Relaxed structures from a DFT study of these cases:
- the reaction Al(CH3CN)* + CH3CN(g) → Al(CH3CN)2* at a top Al atom (originally bonded to 6 F) on α-AlF3(01-12) at its sixfold site
- the reaction Al(CH3CN)2* + 3 F* → Al vacancy + AlF3(CH3CN)2(g) at a top Al atom (originally bonded to 6 F) on α-AlF3(01-12) at its sixfold site
- the reaction Al* + 3 F* → Al vacancy + AlF3(g) at a top Al atom (originally bonded to 6 F) on α-AlF3(01-12) at its sixfold site
- the reaction Al* + 3 F* + 2 CH3CN(g) → Al vacancy + AlF3(CH3CN)2(g) at a top Al atom (originally bonded to 6 F) on α-AlF3(01-12) at its sixfold site
- the vacancy left by removing a top Al atom (originally bonded to 6 F) and 3 F on α-AlF3(01-12) at its sixfold site
- the etch reaction AlF3(s) + 2 CH3CN(g) → AlF3(CH3CN)2(g) of bulk AlF3 (R-3c)
- a top Al atom (originally bonded to 6 F) carrying 1 CH3CN on α-AlF3(01-12) at its sixfold site
- a top Al atom (originally bonded to 6 F) carrying 2 CH3CN on α-AlF3(01-12) at its sixfold site

They can include metastable forms and reference structures, such as a clean host or a free molecule. Learned potentials proposed many of the starting structures, and made any amorphous part.

A slab (Al48C4F144H6N2), relaxed in r2SCAN+rVV10 with the first 56 atoms held:
204
Lattice="13.872 0 0 0.5614 13.8607 0 0 0 30" pbc="T T F"
F 6.68 0.451 6
F 13.616 0.451 6.001
F 3.353 3.916 6
F 10.285 3.914 6.001
F 6.958 7.379 6.001
F 13.898 7.383 6
F 3.633 10.847 6
F 10.57 10.849 6
F 1.965 0.369 7.363
F 8.901 0.369 7.363
F 3.991 1.794 7.396
F 10.927 1.794 7.397
F 5.574 3.834 7.363
F 12.509 3.834 7.362
F 0.663 5.26 7.395
F 7.6 5.259 7.396
F 2.246 7.3 7.363
F 9.181 7.299 7.362
F 4.272 8.725 7.396
F 11.207 8.725 7.395
F 5.854 10.765 7.363
F 12.791 10.765 7.363
F 0.944 12.19 7.396
F 7.88 12.19 7.396
Al 0.153 0.141 7.579
Al 7.089 0.141 7.579
Al 3.762 3.606 7.579
Al 10.697 3.606 7.58
Al 0.434 7.072 7.579
Al 7.37 7.071 7.579
Al 4.042 10.536 7.579
Al 10.978 10.537 7.579
Al 3.605 0.18 7.966
Al 10.541 0.18 7.967
Al 0.277 3.646 7.966
Al 7.214 3.645 7.967
Al 3.886 7.111 7.966
Al 10.822 7.111 7.965
Al 0.559 10.576 7.966
Al 7.494 10.576 7.966
F 6.93 1.913 8.076
F 13.866 1.913 8.076
F 2.002 3.298 8.083
F 8.938 3.297 8.086
F 3.603 5.378 8.076
F 10.539 5.378 8.075
F 5.611 6.763 8.085
F 12.546 6.763 8.082
F 7.211 8.843 8.075
F 14.147 8.843 8.077
F 2.283 10.227 8.084
F 9.219 10.228 8.083
F 3.883 12.308 8.076
F 10.819 12.308 8.077
F 5.891 13.693 8.084
F 12.827 13.693 8.084
F 4.146 3.345 9.421
F 11.065 3.364 9.44
F 0.81 6.808 9.419
F 7.749 6.8 9.416
F 11.353 10.223 9.406
F 4.422 10.273 9.423
F 1.122 13.742 9.424
F 7.992 13.753 9.462
F 3.344 0.607 9.629
F 10.239 0.604 9.612
F 6.916 4.061 9.621
F 13.832 4.076 9.607
F 3.561 7.541 9.613
F 10.502 7.511 9.623
F 7.163 11.013 9.608
F 14.104 10.995 9.611
F 12.428 0.617 10.799
F 2.136 4.089 10.839
F 11.506 12.372 10.763
F 0.693 2.024 10.912
F 7.598 2.012 10.944
F 9.068 4.062 10.939
F 4.269 5.497 10.889
F 5.725 7.538 10.866
F 12.656 7.526 10.886
F 0.934 8.947 10.869
F 7.867 8.947 10.852
F 2.406 10.992 10.87
F 9.335 10.974 10.856
F 4.563 12.421 10.901
F 5.482 0.601 11.033
F 11.19 5.47 10.963
Al 3.874 3.752 11.133
Al 0.542 7.214 11.129
Al 7.476 7.211 11.12
Al 4.155 10.684 11.132
Al 11.097 10.681 11.103
Al 0.264 0.28 11.154
Al 7.251 0.267 11.224
Al 10.823 3.705 11.184
Al 0.423 3.758 11.326
Al 4.012 7.224 11.345
Al 0.684 10.681 11.339
Al 7.623 10.676 11.323
Al 10.734 0.238 11.363
Al 3.742 0.291 11.381
Al 7.345 3.746 11.356
Al 10.946 7.209 11.36
F 10.446 2.017 11.612
F 3.483 2.06 11.622
F 5.584 3.441 11.606
F 12.557 3.413 11.604
F 7.089 5.522 11.603
F 14.033 5.525 11.592
F 2.26 6.904 11.621
F 9.188 6.909 11.63
F 3.769 8.985 11.617
F 10.705 8.98 11.62
F 12.802 10.344 11.616
F 5.871 10.351 11.611
F 14.318 12.431 11.597
F 2.551 13.821 11.615
F 9.52 13.769 11.585
F 7.388 12.419 11.652
F 10.756 11.18 12.846
F 13.825 0.701 12.909
F 3.563 4.222 12.878
F 7.158 7.705 12.854
F 14.096 7.679 12.872
F 3.844 11.15 12.875
F 11.749 13.738 12.947
F 7.092 0.682 13.023
F 0.885 3.575 13.026
F 10.553 4.092 12.958
F 1.077 10.366 13.049
F 8.007 10.358 13.048
F 4.059 0.027 13.121
F 7.675 3.499 13.076
F 4.403 6.968 13.075
F 11.317 6.956 13.103
F 12.698 4.343 14.201
F 1.231 12.515 14.279
F 7.841 5.637 14.355
F 2.396 7.648 14.425
F 4.559 9.1 14.436
F 11.504 9.103 14.374
F 5.997 11.055 14.417
F 12.931 11.092 14.377
F 8.183 12.482 14.422
F 4.205 2.168 14.478
Al 3.937 3.908 14.532
F 5.684 4.12 14.476
F 0.971 5.687 14.491
Al 7.563 7.348 14.485
Al 0.65 7.41 14.517
F 9.315 7.589 14.475
Al 4.242 10.833 14.517
Al 11.213 10.831 14.454
Al 0.349 0.413 14.584
F 2.095 0.635 14.567
Al 10.978 3.994 14.651
Al 7.337 0.399 14.758
F 9.188 0.516 14.803
Al 0.494 3.925 14.82
Al 7.747 10.765 14.835
F 0.202 2.167 14.934
Al 7.479 3.892 14.89
Al 4.149 7.355 14.906
Al 11.101 7.39 14.912
Al 0.831 10.852 14.864
Al 3.858 0.409 14.961
F 9.257 3.648 15.02
F 9.573 10.454 15.043
F 5.638 0.086 15.078
F 7.187 2.117 15.141
F 2.309 3.626 15.13
F 3.821 5.568 15.126
F 5.949 7.031 15.099
F 12.894 7.084 15.128
F 0.496 9.044 15.12
F 7.433 8.983 15.116
F 2.623 10.49 15.09
F 10.795 5.634 15.248
F 4.127 12.449 15.182
F 11.08 12.333 15.401
F 11.458 2.696 15.568
F 13.144 0.054 15.805
Al 10.085 13.478 16.319
F 13.991 4.239 16.438
F 7.241 4.359 16.483
F 3.889 7.761 16.507
F 10.823 7.912 16.5
F 7.513 11.079 16.477
F 0.539 11.204 16.471
F 8.376 13.85 16.543
F 3.651 0.79 16.577
N 10.694 0.677 17.287
H 13.102 2.669 17.396
C 11.662 1.204 17.613
N 9.933 12.07 17.651
H 9.768 8.994 17.895
H 13.646 1.127 18.113
C 12.836 1.857 18.084
C 9.626 11.04 18.055
H 8.184 9.637 18.435
C 9.267 9.74 18.526
H 12.652 2.259 19.082
H 9.58 9.616 19.563

A slab (Al48C4F144H6N2), relaxed in r2SCAN+rVV10 with the first 56 atoms held:
204
Lattice="13.872 0 0 0.5614 13.8607 0 0 0 30" pbc="T T F"
F 6.68 0.451 6
F 13.616 0.451 6.001
F 3.353 3.916 6
F 10.285 3.914 6.001
F 6.958 7.379 6.001
F 13.898 7.383 6
F 3.633 10.847 6
F 10.57 10.849 6
F 1.965 0.369 7.363
F 8.901 0.369 7.363
F 3.991 1.794 7.396
F 10.927 1.794 7.397
F 5.574 3.834 7.363
F 12.509 3.834 7.362
F 0.663 5.26 7.395
F 7.6 5.259 7.396
F 2.246 7.3 7.363
F 9.181 7.299 7.362
F 4.272 8.725 7.396
F 11.207 8.725 7.395
F 5.854 10.765 7.363
F 12.791 10.765 7.363
F 0.944 12.19 7.396
F 7.88 12.19 7.396
Al 0.153 0.141 7.579
Al 7.089 0.141 7.579
Al 3.762 3.606 7.579
Al 10.697 3.606 7.58
Al 0.434 7.072 7.579
Al 7.37 7.071 7.579
Al 4.042 10.536 7.579
Al 10.978 10.537 7.579
Al 3.605 0.18 7.966
Al 10.541 0.18 7.967
Al 0.277 3.646 7.966
Al 7.214 3.645 7.967
Al 3.886 7.111 7.966
Al 10.822 7.111 7.965
Al 0.559 10.576 7.966
Al 7.494 10.576 7.966
F 6.93 1.913 8.076
F 13.866 1.913 8.076
F 2.002 3.298 8.083
F 8.938 3.297 8.086
F 3.603 5.378 8.076
F 10.539 5.378 8.075
F 5.611 6.763 8.085
F 12.546 6.763 8.082
F 7.211 8.843 8.075
F 14.147 8.843 8.077
F 2.283 10.227 8.084
F 9.219 10.228 8.083
F 3.883 12.308 8.076
F 10.819 12.308 8.077
F 5.891 13.693 8.084
F 12.827 13.693 8.084
F 4.146 3.345 9.42
F 11.065 3.363 9.44
F 0.81 6.808 9.419
F 7.749 6.8 9.417
F 11.353 10.223 9.406
F 4.422 10.273 9.423
F 1.122 13.742 9.424
F 7.991 13.752 9.463
F 3.345 0.607 9.629
F 10.239 0.604 9.613
F 6.916 4.061 9.621
F 13.833 4.076 9.607
F 3.561 7.542 9.613
F 10.501 7.511 9.623
F 7.163 11.013 9.608
F 14.104 10.995 9.611
F 12.428 0.617 10.799
F 2.136 4.089 10.839
F 11.506 12.371 10.764
F 0.693 2.024 10.912
F 7.598 2.012 10.945
F 9.068 4.062 10.939
F 4.269 5.497 10.889
F 5.725 7.537 10.867
F 12.656 7.526 10.885
F 0.934 8.947 10.869
F 7.868 8.947 10.852
F 2.406 10.991 10.87
F 9.335 10.974 10.857
F 4.563 12.421 10.901
F 5.483 0.601 11.034
F 11.19 5.47 10.962
Al 3.874 3.752 11.133
Al 0.542 7.214 11.128
Al 7.476 7.211 11.12
Al 4.155 10.684 11.132
Al 11.097 10.681 11.104
Al 0.264 0.28 11.155
Al 7.251 0.267 11.225
Al 10.823 3.705 11.184
Al 0.423 3.758 11.326
Al 4.012 7.223 11.345
Al 0.684 10.681 11.339
Al 7.623 10.676 11.324
Al 10.734 0.238 11.363
Al 3.742 0.291 11.381
Al 7.345 3.746 11.356
Al 10.946 7.209 11.36
F 10.446 2.017 11.612
F 3.483 2.06 11.622
F 5.584 3.441 11.606
F 12.557 3.413 11.604
F 7.089 5.522 11.604
F 14.033 5.525 11.592
F 2.26 6.904 11.621
F 9.188 6.908 11.63
F 3.769 8.985 11.617
F 10.705 8.979 11.62
F 12.802 10.344 11.616
F 5.871 10.35 11.611
F 14.318 12.431 11.596
F 2.551 13.821 11.615
F 9.521 13.769 11.585
F 7.388 12.419 11.652
F 10.756 11.18 12.847
F 13.824 0.701 12.909
F 3.563 4.222 12.878
F 7.158 7.705 12.855
F 14.096 7.679 12.872
F 3.844 11.15 12.874
F 11.749 13.738 12.947
F 7.092 0.681 13.023
F 0.885 3.575 13.026
F 10.552 4.093 12.958
F 1.076 10.365 13.049
F 8.007 10.357 13.049
F 4.06 0.026 13.12
F 7.675 3.5 13.077
F 4.403 6.967 13.075
F 11.317 6.955 13.102
F 12.697 4.343 14.2
F 1.231 12.515 14.278
F 7.841 5.637 14.356
F 2.396 7.648 14.425
F 4.56 9.099 14.435
F 11.505 9.102 14.371
F 5.997 11.054 14.417
F 12.931 11.092 14.38
F 8.184 12.482 14.423
F 4.205 2.168 14.479
Al 3.937 3.907 14.532
F 5.684 4.12 14.476
F 0.97 5.688 14.491
Al 7.563 7.348 14.486
Al 0.65 7.41 14.517
F 9.315 7.589 14.473
Al 4.243 10.833 14.517
Al 11.213 10.831 14.455
Al 0.349 0.413 14.584
F 2.095 0.635 14.566
Al 10.978 3.994 14.65
Al 7.337 0.399 14.759
F 9.188 0.516 14.804
Al 0.494 3.925 14.82
Al 7.747 10.764 14.835
F 0.203 2.167 14.934
Al 7.479 3.892 14.891
Al 4.149 7.355 14.906
Al 11.101 7.39 14.91
Al 0.831 10.852 14.864
Al 3.858 0.408 14.961
F 9.257 3.647 15.02
F 9.573 10.452 15.044
F 5.638 0.085 15.078
F 7.186 2.117 15.141
F 2.309 3.627 15.13
F 3.821 5.568 15.126
F 5.949 7.03 15.1
F 12.893 7.085 15.127
F 0.495 9.044 15.12
F 7.433 8.983 15.118
F 2.624 10.489 15.088
F 10.794 5.634 15.248
F 4.127 12.449 15.181
F 11.079 12.332 15.403
F 11.458 2.694 15.566
F 13.146 0.053 15.806
Al 10.084 13.476 16.32
F 13.99 4.239 16.438
F 7.241 4.358 16.484
F 3.89 7.759 16.506
F 10.82 7.914 16.497
F 7.51 11.079 16.477
F 0.545 11.204 16.471
F 8.375 13.851 16.544
F 3.65 0.789 16.576
N 10.694 0.673 17.287
H 13.108 2.659 17.39
C 11.663 1.2 17.614
N 9.928 12.067 17.651
H 9.733 8.993 17.867
H 13.644 1.123 18.129
C 12.835 1.855 18.085
C 9.614 11.036 18.052
H 8.166 9.642 18.449
C 9.251 9.736 18.518
H 12.645 2.27 19.076
H 9.588 9.596 19.546

A slab (Al48C4F144H6N2), relaxed in r2SCAN+rVV10 with the first 56 atoms held:
204
Lattice="13.872 0 0 0.5614 13.8607 0 0 0 30" pbc="T T F"
F 6.68 0.451 6
F 13.616 0.451 6.001
F 3.353 3.916 6
F 10.285 3.914 6.001
F 6.958 7.379 6.001
F 13.898 7.383 6
F 3.633 10.847 6
F 10.57 10.849 6
F 1.965 0.369 7.363
F 8.901 0.369 7.363
F 3.991 1.794 7.396
F 10.927 1.794 7.397
F 5.574 3.834 7.363
F 12.509 3.834 7.362
F 0.663 5.26 7.395
F 7.6 5.259 7.396
F 2.246 7.3 7.363
F 9.181 7.299 7.362
F 4.272 8.725 7.396
F 11.207 8.725 7.395
F 5.854 10.765 7.363
F 12.791 10.765 7.363
F 0.944 12.19 7.396
F 7.88 12.19 7.396
Al 0.153 0.141 7.579
Al 7.089 0.141 7.579
Al 3.762 3.606 7.579
Al 10.697 3.606 7.58
Al 0.434 7.072 7.579
Al 7.37 7.071 7.579
Al 4.042 10.536 7.579
Al 10.978 10.537 7.579
Al 3.605 0.18 7.966
Al 10.541 0.18 7.967
Al 0.277 3.646 7.966
Al 7.214 3.645 7.967
Al 3.886 7.111 7.966
Al 10.822 7.111 7.965
Al 0.559 10.576 7.966
Al 7.494 10.576 7.966
F 6.93 1.913 8.076
F 13.866 1.913 8.076
F 2.002 3.298 8.083
F 8.938 3.297 8.086
F 3.603 5.378 8.076
F 10.539 5.378 8.075
F 5.611 6.763 8.085
F 12.546 6.763 8.082
F 7.211 8.843 8.075
F 14.147 8.843 8.077
F 2.283 10.227 8.084
F 9.219 10.228 8.083
F 3.883 12.308 8.076
F 10.819 12.308 8.077
F 5.891 13.693 8.084
F 12.827 13.693 8.084
F 4.146 3.345 9.421
F 11.065 3.363 9.44
F 0.81 6.808 9.419
F 7.749 6.8 9.416
F 11.353 10.223 9.406
F 4.422 10.273 9.423
F 1.122 13.742 9.425
F 7.991 13.753 9.463
F 3.345 0.607 9.629
F 10.239 0.604 9.612
F 6.915 4.061 9.621
F 13.832 4.076 9.607
F 3.561 7.542 9.613
F 10.501 7.511 9.623
F 7.163 11.012 9.608
F 14.105 10.995 9.611
F 12.428 0.617 10.799
F 2.136 4.089 10.839
F 11.507 12.371 10.763
F 0.693 2.024 10.913
F 7.598 2.012 10.945
F 9.068 4.062 10.938
F 4.269 5.497 10.889
F 5.725 7.537 10.865
F 12.656 7.526 10.885
F 0.934 8.948 10.869
F 7.868 8.947 10.852
F 2.406 10.992 10.871
F 9.335 10.974 10.857
F 4.563 12.421 10.901
F 5.482 0.601 11.033
F 11.19 5.47 10.962
Al 3.874 3.752 11.133
Al 0.542 7.214 11.128
Al 7.476 7.211 11.12
Al 4.155 10.684 11.133
Al 11.097 10.681 11.104
Al 0.264 0.28 11.155
Al 7.251 0.267 11.224
Al 10.823 3.705 11.183
Al 0.423 3.758 11.326
Al 4.012 7.224 11.345
Al 0.684 10.681 11.339
Al 7.623 10.676 11.324
Al 10.734 0.238 11.363
Al 3.742 0.291 11.381
Al 7.345 3.746 11.356
Al 10.946 7.209 11.36
F 10.446 2.017 11.612
F 3.483 2.06 11.622
F 5.584 3.441 11.606
F 12.557 3.413 11.604
F 7.089 5.522 11.603
F 14.032 5.525 11.592
F 2.26 6.904 11.621
F 9.188 6.908 11.629
F 3.769 8.985 11.617
F 10.705 8.98 11.62
F 12.802 10.344 11.616
F 5.871 10.35 11.612
F 14.318 12.431 11.597
F 2.551 13.821 11.615
F 9.52 13.769 11.585
F 7.388 12.419 11.652
F 10.756 11.18 12.846
F 13.825 0.7 12.91
F 3.564 4.222 12.878
F 7.157 7.705 12.854
F 14.095 7.679 12.872
F 3.845 11.15 12.875
F 11.749 13.738 12.947
F 7.092 0.681 13.023
F 0.885 3.576 13.026
F 10.552 4.094 12.957
F 1.077 10.366 13.05
F 8.007 10.358 13.049
F 4.059 0.026 13.121
F 7.675 3.5 13.077
F 4.403 6.968 13.074
F 11.317 6.955 13.102
F 12.698 4.345 14.2
F 1.23 12.515 14.28
F 7.84 5.636 14.356
F 2.395 7.648 14.423
F 4.559 9.1 14.434
F 11.505 9.102 14.372
F 5.998 11.054 14.422
F 12.931 11.092 14.378
F 8.183 12.481 14.424
F 4.205 2.168 14.478
Al 3.937 3.908 14.532
F 5.684 4.12 14.478
F 0.971 5.688 14.492
Al 7.562 7.348 14.484
Al 0.65 7.41 14.517
F 9.315 7.588 14.471
Al 4.243 10.833 14.518
Al 11.214 10.831 14.454
Al 0.349 0.414 14.586
F 2.095 0.636 14.568
Al 10.978 3.994 14.649
Al 7.337 0.399 14.758
F 9.188 0.516 14.801
Al 0.493 3.925 14.819
Al 7.748 10.764 14.837
F 0.202 2.168 14.933
Al 7.479 3.892 14.891
Al 4.148 7.356 14.905
Al 11.1 7.39 14.91
Al 0.831 10.852 14.865
Al 3.858 0.409 14.961
F 9.257 3.647 15.02
F 9.574 10.453 15.044
F 5.638 0.085 15.077
F 7.186 2.116 15.14
F 2.309 3.627 15.13
F 3.82 5.569 15.126
F 5.948 7.031 15.099
F 12.893 7.085 15.128
F 0.496 9.044 15.121
F 7.434 8.982 15.117
F 2.624 10.49 15.09
F 10.794 5.634 15.248
F 4.127 12.449 15.182
F 11.08 12.334 15.4
F 11.458 2.692 15.561
F 13.148 0.056 15.809
Al 10.085 13.478 16.318
F 13.99 4.239 16.438
F 7.242 4.357 16.485
F 3.886 7.763 16.505
F 10.818 7.913 16.496
F 7.517 11.076 16.48
F 0.54 11.204 16.472
F 8.376 13.85 16.543
F 3.653 0.791 16.577
N 10.692 0.679 17.285
H 13.105 2.666 17.39
C 11.659 1.207 17.614
N 9.934 12.072 17.65
H 9.728 8.998 17.864
H 13.639 1.133 18.135
C 12.83 1.864 18.087
C 9.629 11.042 18.056
H 8.187 9.656 18.505
C 9.275 9.742 18.531
H 12.636 2.282 19.076
H 9.649 9.599 19.545

A slab (Al48C4F144H6N2), relaxed in r2SCAN+rVV10 with the first 56 atoms held:
204
Lattice="13.872 0 0 0.5614 13.8607 0 0 0 30" pbc="T T F"
F 6.68 0.451 6
F 13.616 0.451 6.001
F 3.353 3.916 6
F 10.285 3.914 6.001
F 6.958 7.379 6.001
F 13.898 7.383 6
F 3.633 10.847 6
F 10.57 10.849 6
F 1.965 0.369 7.363
F 8.901 0.369 7.363
F 3.991 1.794 7.396
F 10.927 1.794 7.397
F 5.574 3.834 7.363
F 12.509 3.834 7.362
F 0.663 5.26 7.395
F 7.6 5.259 7.396
F 2.246 7.3 7.363
F 9.181 7.299 7.362
F 4.272 8.725 7.396
F 11.207 8.725 7.395
F 5.854 10.765 7.363
F 12.791 10.765 7.363
F 0.944 12.19 7.396
F 7.88 12.19 7.396
Al 0.153 0.141 7.579
Al 7.089 0.141 7.579
Al 3.762 3.606 7.579
Al 10.697 3.606 7.58
Al 0.434 7.072 7.579
Al 7.37 7.071 7.579
Al 4.042 10.536 7.579
Al 10.978 10.537 7.579
Al 3.605 0.18 7.966
Al 10.541 0.18 7.967
Al 0.277 3.646 7.966
Al 7.214 3.645 7.967
Al 3.886 7.111 7.966
Al 10.822 7.111 7.965
Al 0.559 10.576 7.966
Al 7.494 10.576 7.966
F 6.93 1.913 8.076
F 13.866 1.913 8.076
F 2.002 3.298 8.083
F 8.938 3.297 8.086
F 3.603 5.378 8.076
F 10.539 5.378 8.075
F 5.611 6.763 8.085
F 12.546 6.763 8.082
F 7.211 8.843 8.075
F 14.147 8.843 8.077
F 2.283 10.227 8.084
F 9.219 10.228 8.083
F 3.883 12.308 8.076
F 10.819 12.308 8.077
F 5.891 13.693 8.084
F 12.827 13.693 8.084
F 4.144 3.344 9.423
F 11.075 3.371 9.433
F 0.808 6.805 9.422
F 7.747 6.803 9.423
F 11.349 10.235 9.415
F 4.417 10.268 9.422
F 1.126 13.738 9.424
F 8.008 13.752 9.444
F 3.317 0.607 9.623
F 10.233 0.601 9.609
F 6.906 4.075 9.615
F 13.837 4.07 9.613
F 3.565 7.535 9.616
F 10.507 7.5 9.628
F 7.169 11.002 9.609
F 14.104 10.997 9.61
F 12.433 0.618 10.791
F 11.502 12.381 10.779
F 5.468 0.606 10.934
F 0.696 2.022 10.915
F 7.6 2.027 10.914
F 2.132 4.08 10.858
F 9.07 4.074 10.921
F 4.267 5.491 10.896
F 5.725 7.534 10.879
F 12.658 7.522 10.891
F 0.932 8.944 10.873
F 7.871 8.947 10.858
F 2.4 10.981 10.874
F 9.339 10.989 10.868
F 4.557 12.415 10.89
F 11.19 5.472 11.006
Al 0.27 0.278 11.149
Al 3.875 3.746 11.134
Al 0.542 7.21 11.133
Al 7.479 7.217 11.132
Al 4.156 10.679 11.131
Al 11.094 10.687 11.124
Al 7.232 0.277 11.195
Al 10.821 3.706 11.167
Al 0.422 3.75 11.341
Al 7.347 3.752 11.342
Al 0.678 10.679 11.337
Al 7.628 10.68 11.335
Al 10.726 0.244 11.354
Al 3.753 0.286 11.368
Al 4.013 7.219 11.352
Al 10.945 7.224 11.374
F 10.44 2.019 11.581
F 3.493 2.054 11.626
F 5.588 3.443 11.613
F 12.551 3.417 11.611
F 7.094 5.524 11.608
F 14.035 5.517 11.605
F 2.26 6.899 11.622
F 9.191 6.911 11.641
F 3.768 8.979 11.621
F 10.7 8.988 11.619
F 5.87 10.347 11.607
F 12.802 10.347 11.614
F 7.371 12.428 11.616
F 14.323 12.432 11.601
F 2.561 13.82 11.624
F 9.504 13.791 11.596
F 6.945 0.734 12.942
F 13.851 0.709 12.908
F 3.546 4.215 12.878
F 7.157 7.701 12.872
F 14.098 7.676 12.878
F 3.825 11.148 12.865
F 10.792 11.183 12.872
F 11.785 13.789 12.935
F 10.531 4.024 12.957
F 8.043 10.35 13.041
F 4.136 0.022 13.1
F 0.841 3.545 13.06
F 7.702 3.523 13.069
F 4.396 6.956 13.086
F 11.333 7.021 13.119
F 1.029 10.358 13.06
F 8.165 12.529 14.21
F 9.126 0.9 14.268
F 6.001 11.035 14.311
F 1.303 12.48 14.262
F 12.63 3.949 14.379
F 5.681 4.157 14.413
F 7.81 5.659 14.427
F 2.372 7.574 14.443
F 4.545 9.084 14.432
F 2.177 0.6 14.504
F 4.249 2.172 14.485
Al 3.945 3.904 14.521
F 0.859 5.637 14.467
Al 0.626 7.386 14.526
Al 7.565 7.402 14.516
F 9.317 7.572 14.467
F 11.424 9.198 14.55
Al 4.265 10.824 14.498
Al 11.168 11.007 14.54
F 12.915 11.157 14.527
Al 0.439 0.376 14.551
Al 7.385 0.395 14.639
Al 10.909 3.808 14.629
Al 7.758 10.863 14.831
Al 3.936 0.387 14.949
Al 0.528 3.856 14.891
Al 7.423 3.898 14.859
Al 4.142 7.351 14.918
Al 11.082 7.386 14.938
Al 0.846 10.835 14.866
F 0.32 2.091 15.031
F 5.708 0.077 15.116
F 7.127 2.126 15.108
F 2.336 3.621 15.144
F 9.214 3.663 15.066
F 10.859 5.501 15.144
F 3.841 5.554 15.144
F 5.948 7.079 15.131
F 12.876 7.105 15.139
F 0.508 9.038 15.128
F 7.475 9.045 15.13
F 2.642 10.475 15.073
F 9.556 10.63 15.131
F 11.088 2.088 15.212
F 4.173 12.436 15.176
F 10.982 12.682 15.202
F 13.709 13.847 15.68
Al 9.976 0.603 15.81
F 8.287 0.001 16.201
F 7.397 11.298 16.403
F 14.037 4.233 16.485
F 7.173 4.294 16.487
F 3.853 7.749 16.514
F 0.651 11.205 16.501
F 3.67 0.778 16.556
F 10.767 7.665 16.556
N 9.361 2.043 17.132
N 11.052 0.05 17.308
C 8.931 2.761 17.916
C 12.55 13.605 17.896
H 14.2 12.41 18
C 13.73 13.205 18.594
H 13.846 0.197 18.663
H 8.693 4.677 18.657
H 7.322 3.591 18.899
C 8.41 3.656 18.911
H 13.476 12.845 19.592
H 8.802 3.385 19.891
